Calculated properties

a free-standing (010) slab of monoclinic (P21/c) HfO₂ with 6 cation layers (H₂O uptake: 4 per 26 Å² per face) was studied in r2SCAN+rVV10 (remark: not checked against measurements), where its mean bond length in cation layer 1 (counted from the surface, mean of both faces) equals 2.120 Å, its mean bond length in cation layer 2 (counted from the surface, mean of both faces) equals 2.126 Å and its mean bond length in cation layer 3 (counted from the surface, mean of both faces) equals 2.125 Å.

an isolated Al₂O₃(100) slab of 3 cation layers built from the θ phase (C2/m) (clean slab, indexed to a 11.8 × 2.9 × 5.6 Å bulk cell) was studied in r2SCAN+rVV10 (remark: not checked against measurements), where its mean bond length in cation layer 1 (counted from the face with the higher vacuum level) equals 1.831 Å, its mean bond length in cation layer 2 (counted from the face with the higher vacuum level) equals 1.846 Å and its mean bond length in cation layer 3 (counted from the face with the higher vacuum level) equals 1.840 Å.

Within r2SCAN+rVV10, a free-standing (011) film of 3 cation layers cut from monoclinic (P21/c) ZrO2 (bare) (remark: not checked against measurements) is found to have a mean bond length in cation layer 1 (counted from the face with the higher vacuum level) of 2.074 Å, a mean bond length in cation layer 2 (counted from the face with the higher vacuum level) of 2.109 Å and a mean bond length in cation layer 3 (counted from the face with the higher vacuum level) of 2.059 Å.

Within r2SCAN+rVV10, C2/m β-Ga₂O₃ as a free-standing (-201) film of 6 cation layers (clean slab, indexed to a 12.2 × 3.0 × 5.8 Å bulk cell) (remark: not checked against measurements) is found to have a mean bond length in cation layer 1 (counted from the surface, mean of both faces) of 1.915 Å, a mean bond length in cation layer 2 (counted from the surface, mean of both faces) of 1.927 Å and a mean bond length in cation layer 3 (counted from the surface, mean of both faces) of 1.930 Å.

a free-standing (001) film of 6 cation layers cut from brookite (Pbca) TiO2 (indexed on a 9.2 × 5.4 × 5.1 Å cell, with 1 × (O replaced by 2 F) on each face per 50 Å² cell) was studied in r2SCAN+rVV10 (remark: not checked against measurements), where its mean bond length in cation layer 1 (counted from the surface, mean of both faces) equals 1.875 Å, its mean bond length in cation layer 2 (counted from the surface, mean of both faces) equals 1.936 Å and its mean bond length in cation layer 3 (counted from the surface, mean of both faces) equals 1.942 Å.

Within r2SCAN+rVV10, a freestanding AlN thin film with (0001) orientation and 4 cation layers derived from the wurtzite structure (P63mc) (3 each of F⁻ and H⁺ adsorbed on the positive and negative surfaces, respectively, per 2×2 cell of 33 Å²) (remark: not checked against measurements) is found to have a mean bond length in cation layer 1 (counted from the polarization's positive face) of 1.854 Å, a mean bond length in cation layer 2 (counted from the polarization's positive face) of 1.892 Å, a mean bond length in cation layer 3 (counted from the polarization's positive face) of 1.890 Å and a mean bond length in cation layer 4 (counted from the polarization's positive face) of 1.876 Å.

Within r2SCAN+rVV10, a free-standing (-111) film of 5 cation layers cut from monoclinic (P21/c) Hf0.5Zr0.5O2 (Hf and Zr in alternate planes, with 1 H2O taken up on each face per 44 Å² cell) (remark: not checked against measurements; sensitive to the arrangement of H) is found to have a mean bond length in cation layer 1 (counted from the face with the higher vacuum level) of 2.130 Å, a mean bond length in cation layer 2 (counted from the face with the higher vacuum level) of 2.133 Å, a mean bond length in cation layer 3 (counted from the face with the higher vacuum level) of 2.132 Å, a mean bond length in cation layer 4 (counted from the face with the higher vacuum level) of 2.133 Å and a mean bond length in cation layer 5 (counted from the face with the higher vacuum level) of 2.146 Å.

Within r2SCAN+rVV10, a free-standing (001) film of 3 cation layers cut from rutile (P42/mnm) GeO2 (bare, held to its symmetry) (remark: not checked against measurements; keeps its phase only while its symmetry is held) is found to have a mean bond length in cation layer 1 (counted from the surface, mean of both faces) of 1.801 Å and a mean bond length in cation layer 2 (counted from the surface, mean of both faces) of 1.940 Å.

Within r2SCAN+rVV10, a free-standing (100) film of 4 cation layers cut from rock salt (Fm-3m) ZnO (bare) (remark: not checked against measurements) is found to have a mean bond length in cation layer 1 (counted from the surface, mean of both faces) of 2.125 Å and a mean bond length in cation layer 2 (counted from the surface, mean of both faces) of 2.131 Å.

a free-standing (0001) film of 4 cation layers cut from hexagonal (P-3m1) La2O3 (indexed on a 3.9 × 3.9 × 6.1 Å cell, 2×2 cell, with 5 H2O taken up on each face per 53 Å² cell) was studied in r2SCAN+rVV10 (remark: not checked against measurements; the film left that phase as it relaxed, and what it became depends on the search; the phase may yet survive in DFT), where its mean bond length in cation layer 1 (counted from the surface, mean of both faces) equals 2.496 Å and its mean bond length in cation layer 2 (counted from the surface, mean of both faces) equals 2.455 Å.

a free-standing (0001) film of 6 cation layers cut from wurtzite (P63mc) GaN (2×2 cell, with 3 × (OH⁻ added on the positive face and H⁺ added on the negative face) per 35 Å² cell) was studied in r2SCAN+rVV10 (remark: not checked against measurements), where its mean bond length in cation layer 1 (counted from the polarization's positive face) equals 1.941 Å, its mean bond length in cation layer 2 (counted from the polarization's positive face) equals 1.950 Å, its mean bond length in cation layer 3 (counted from the polarization's positive face) equals 1.948 Å, its mean bond length in cation layer 4 (counted from the polarization's positive face) equals 1.948 Å, its mean bond length in cation layer 5 (counted from the polarization's positive face) equals 1.949 Å and its mean bond length in cation layer 6 (counted from the polarization's positive face) equals 1.937 Å.